DFT results

Task: estimate the optB88-vdW//rev-vdW-DF2 result for Al(CH3)2Cl* → Al(CH3)Cl* + CH3* on Al-terminated θ-CuAl2(001) with 21.9 preadsorbed Cu atoms per nm² (simulation cell of 1.46 nm² in the surface plane) (remark: the same calculation in rev-vdW-DF2 missed its lab check on clean surfaces' barriers; the surface itself rearranges; the layer rearranges into a lower form than its reference; an adsorbed state may be short-lived; it may split as it lands; the layer has a lower arrangement that the search missed; the barrier may be too high, as the path starts above the reactants' lowest state; counts from the reactant's rearranged layer; the top may be too high, as its layer is in a higher form than the reactant's; the layer is metastable).
Answer: activation barrier from the adsorbed reactant 0.86 eV

Q: What does r2SCAN+rVV10 give for the reaction [CH2O]* + HfCl4 → Cl* + [CH2O]HfCl3* at a full inhibitor layer of trimethoxy(propyl)silane (bound by Si(nPr)(OMe)3 → SiC5H13O2* + CH2O* + ½ H2; 2.0 per nm²) on pristine Mo(110) (lateral cell area: 1.54 nm²)?
A: The Bader charge of the reacting Mo atom at the transition state is 0.41 e, the Bader charge of the reacting O atom at the transition state is -1.16 e, the Bader charge of the reacting Hf atom at the transition state is 2.37 e and the Bader charge of the reacting Cl atom at the transition state is -0.67 e.

Q: What does r2SCAN+rVV10 give for AlHMe2 adsorbed on α-cristobalite SiO2(101) with 4.9 single silanols per nm² (coverage 0.61 × 10¹⁴ cm⁻², molecular state)?
A: The net Bader charge on the adsorbate is 0.10 e and the vacuum level shift on adsorption is 0.15 eV.

Task: estimate the RPBE//rev-vdW-DF2 result for Rh(ads) on Rh(111) (B precoverage: 23.8 atoms per nm²) (simulation cell of 1.01 nm² in the surface plane) (remark: the same calculation in rev-vdW-DF2 missed its lab check on clean surfaces; the surface itself rearranges; the layer rearranges into a lower form than its reference; an adsorbed state may be short-lived; the layer has a lower arrangement that the search missed).
Answer: formation energy (against Rh(s)) -0.38 eV and change in adsorption energy from the clean surface (positive if weaker) -1.74 eV